DFT-PBEsol predicts that ordered In0.25Ga0.5Al0.25Sb in Pmm2, #25 has a volume of 30.1 Å³/atom.
DFT-r2SCAN gives Nb3RuCN3 in Pm, #6 a volume of 10.8 Å³/atom.
DFT-PBEsol predicts that Zr3Ru6Sn2Ge in Immm, #71 has a volume of 15.9 Å³/atom.
DFT-r2SCAN gives TaTiCo6 in P4/mmm, #123 a volume of 11.4 Å³/atom.
rev-vdW-DF2 predicts that Sn2PtSe6 in P-31m has a volume of 25.5 Å³/atom.
DFT-PBEsol predicts that ScCdNi4 in F-43m, #216 has a volume of 13.0 Å³/atom.
BEEF-vdW gives ordered TlCl0.4Br0.6 in C2/m, #12 a volume of 39.2 Å³/atom.
PET-OMat-S (machine-learned potential) gives Sc3Rh2 in P-3m1, #164 a volume of 19.8 Å³/atom.